Simulation summary

HSE06 hybrid DFT run on BiSnAu2, (001) slab, about 8 Å thick ({10-10} on the underlying hexagonal axes), with In for the outermost Bi finished: near-Fermi-level density of states (DOS, window half-width ≈ 0.2 eV) = 0.389 states/eV per atom